First-principles data

formula & space group & system & theory & result & experiment \\
\hline
hexagonal lanthanum(III) phosphate (LaPO$_4$) & P6$_4$22, no. 181 & - & DFT-r2SCAN & density 3.97 g/cm³; energy above competing phases 36 meV/atom; cohesive energy 6.38 eV/atom & LaPO4 (monazite, P21/c): density 5.08 g/cm³ (calculated from cell) \\
Sr2PbMoO6 & C2/m & - & DFT-HSE06 & computed band gap 2.00 eV & - \\
hexagonal Be$_2$HSi$_3$Th$_3$ & P$\bar{6}$2m, no. 189 & - & isotropic Eliashberg theory in PBEsol & superconducting temperature by isotropic Eliashberg theory 0.0 K & - \\
trigonal Cs$_4$HgTe$_2$ & P3m1, no. 156 & - & r2SCAN with spin-orbit coupling & spin splitting at the conduction edge in r2SCAN 274 meV; share of the valence edge's spins on one axis in r2SCAN 77 %; spin splitting at the valence edge in r2SCAN 5 meV; linear coefficient of the valence edge's spin splitting in r2SCAN 0.06 eV Å; valley splitting of the valence edge in r2SCAN 0.000 meV & - \\
orthorhombic Cl$_6$Hg$_4$Ta & Cmcm, no. 63 & - & r2SCAN+rVV10 & least plasma energy over polarisations 0.23 eV; share of sunlight that a flat surface absorbs 58 %; plasmonic quality −ε1/ε2 at 633 nm 0.00; reflectance at 633 nm 45 %; transmittance of daylight through a film 10 nm thick 73 %; contrast of the reflectance between polarisations at 633 nm 67 points & - \\
KZnScSe3 & Cmcm & - & r2SCAN+rVV10 & net moment 0.00 μB per atom & - \\
Li3Pt2Sb2 & R-3m & no spin & DFT-r2SCAN & density 8.86 g/cm³; cohesive energy 3.74 eV/atom; states at Fermi level 0.158 per eV per atom & - \\
VGa3 & I4/mmm & - & DFT-r2SCAN & net moment 0.00 μB per atom & - \\
Cs2Ba2SnTe & P21/m & - & DFT-r2SCAN & volume 49.0 Å³ per atom & - \\
hexagonal CuLiSb$_2$Sr$_2$ & P$\bar{6}$m2, no. 187 & - & r2SCAN+rVV10 & mean electron mass 0.35 electron masses & - \\
monoclinic Co$_3$LuO$_6$ & C2/m, no. 12 & - & DFT-r2SCAN & computed band gap 1.81 eV & - \\
chalcopyrite zinc tin diarsenide & I$\bar{4}$2d, no. 122 & temperature: 300 & PET-MAD, anharmonic (SCPH), static frequency at 300 K, on a structure that the potential relaxed and DFT didn't & static frequency of the lowest optical mode at Γ at 300 K by SCPH in a learned potential 70 cm⁻¹ & - \\
NiAs-type BaO & P63/mmc & - & mBJ & computed excess of the least direct gap over the band gap in mBJ 0.03 eV & - \\
monoclinic Sb$_2$Se$_5$Zr & C2/m, no. 12 & - & HSE06+D3 & net moment 0.00 μB per atom & - \\
rhombohedral silver bismuth ditelluride (AgBiTe$_2$) & R$\bar{3}$m, no. 166 & - & r2SCAN+rVV10 & density 8.18 g/cm³; energy above competing phases 15 meV/atom; cohesive energy 2.87 eV/atom; states at Fermi level 0.04 per eV per atom & AgBiTe2 (phase not stated): density 8.14 g/cm³ (X-ray density) \\
BaSrAl8 & P4/mmm & - & DFT-r2SCAN & volume 22.9 Å³ per atom & - \\